First-principles data

We ran PBEsol on a neutral F interstitial in InAlNSb (R3m) (28-atom cell, from the pure elements) (remark: doubtful: it includes the strain energy of another functional's geometry) and found that its defect formation enthalpy ΔHf is -3.4 eV.
We ran SevenNet-l3i5 (machine-learned potential) on the neutral N vacancy (site 2 of 4) in monoclinic GeSi2N4 (#11) (28-atom cell, from the pure elements) and found that its defect formation enthalpy ΔHf is 5.0 eV.
We ran r2SCAN on the neutral C vacancy in trigonal PdNa2C2 (#164) (30-atom cell, from the pure elements) (remark: doubtful) and found that its defect formation enthalpy ΔHf is 3.6 eV.
When a neutral F interstitial in rhombohedral AlSc3O6 (#146) (40-atom cell, from the pure elements) is calculated with SevenNet-0 (machine-learned potential), the defect formation enthalpy ΔHf is -0.2 eV.
We ran PBE+D3(BJ) on a neutral Al-on-Ga antisite in tetragonal GaAlP2 (#115) (32-atom cell, from the pure elements) (remark: doubtful: it includes the strain energy of another functional's geometry) and found that its defect formation enthalpy ΔHf is -0.4 eV.
We ran PBEsol on a neutral Ti-on-Nb antisite in rhombohedral NbTiC2 (#166) (28-atom cell, from the pure elements) (remark: doubtful: it includes the strain energy of another functional's geometry) and found that its defect formation enthalpy ΔHf is -0.5 eV.
When the neutral Hf vacancy (next to 3 Hf, 12 Mo and 1 Zr) in rhombohedral Mo8ZrHf3 (#160) (36-atom cell, from the pure elements) is calculated with PBEsol, the defect formation enthalpy ΔHf is 5.8 eV.
We ran PBEsol on the neutral Si vacancy (site 3 of 7) in monoclinic Si7C (#8) (32-atom cell, C-rich) and found that its defect formation enthalpy ΔHf is 2.6 eV.
We ran PBEsol on the neutral Te vacancy (site 2 of 5) in monoclinic ZnHg4Te5 (#8) (30-atom cell, from the pure elements) and found that its defect formation enthalpy ΔHf is 1.5 eV.
We ran MACE-MPA-0 (machine-learned potential) on the neutral P vacancy (site 3 of 6) in trigonal Al2Ga3InP6 (#156) (36-atom cell, from the pure elements) and found that its defect formation enthalpy ΔHf is 2.9 eV.
As measured, Si (Fd-3m) has a vacancy formation energy of 3.6 eV (error 0.5 eV). When a neutral Si vacancy in hexagonal diamond Si (36-atom cell, from the pure elements) is calculated with PBE, the defect formation enthalpy ΔHf is 3.4 eV.
We ran r2SCAN on the neutral O vacancy in LiNbO3-type TaLiO3 (40-atom cell, from the pure elements) (remark: doubtful: it includes the strain energy of another functional's geometry) and found that its defect formation enthalpy ΔHf is 7.0 eV.
When the neutral Sc vacancy in rock-salt ScAs (#225) (32-atom cell, Sc-rich) is calculated with PBEsol, the defect formation enthalpy ΔHf is 5.4 eV.
We ran r2SCAN on a neutral Ge vacancy (next to 4 Ge) in Ge3Si (P-4m2) (32-atom cell, Ge-rich) (remark: doubtful: it includes the strain energy of another functional's geometry) and found that its defect formation enthalpy ΔHf is 3.1 eV.
When a neutral Sc-on-Y antisite in tetragonal InScYN3 (#107) (30-atom cell, from the pure elements) is calculated with r2SCAN (remark: doubtful: it includes the strain energy of another functional's geometry), the defect formation enthalpy ΔHf is -0.5 eV.
We ran PBEsol on a neutral O interstitial in VNbC2 (R-3m) (28-atom cell, from the pure elements) and found that its defect formation enthalpy ΔHf is 2.1 eV.
When a neutral Ga-on-Te antisite (site 1 of 2) in trigonal Ga2TeSe (#156) (32-atom cell, from the pure elements) is calculated with LDA (remark: doubtful: it includes the strain energy of another functional's geometry), the defect formation enthalpy ΔHf is 2.0 eV.
We ran PET-MAD-S 1.6 (machine-learned potential) on the neutral C vacancy (next to 6 Hf) in trigonal TiHf2C3 (#164) (24-atom cell, from the pure elements) and found that its defect formation enthalpy ΔHf is 1.5 eV.
When the neutral O vacancy (site 2 of 2) in orthorhombic NbKO3 (#38) (under -1% of biaxial strain in the (100) plane, 30-atom cell, from the pure elements) is calculated with PBEsol, the defect formation enthalpy ΔHf is 5.3 eV.
We ran MACE-MPA-0 (machine-learned potential) on the neutral Ge vacancy (4-fold site) in cubic Ge5SiN8 (#216) (28-atom cell, from the pure elements) and found that its defect formation enthalpy ΔHf is 6.0 eV.
When the neutral Be vacancy in trigonal BeGeAs2 (#156) (36-atom cell, from the pure elements) is calculated with PBEsol, the defect formation enthalpy ΔHf is 1.8 eV.
We ran PET-OMat-S (machine-learned potential) on a neutral Ru-on-Ta antisite in orthorhombic Ru2TaScSi2 (#31) (24-atom cell, from the pure elements) and found that its defect formation enthalpy ΔHf is 0.7 eV.
We ran PBE on a neutral Zr interstitial in Ba2ZrSnO6 (P4/mmm) (30-atom cell, from the pure elements) (remark: doubtful: it includes the strain energy of another functional's geometry) and found that its defect formation enthalpy ΔHf is 5.1 eV.
We ran PBE on the neutral N vacancy (next to 2 Ti and 4 Zr) in tetragonal Ti2ZrN3 (#139) (30-atom cell, from the pure elements) and found that its defect formation enthalpy ΔHf is 2.8 eV.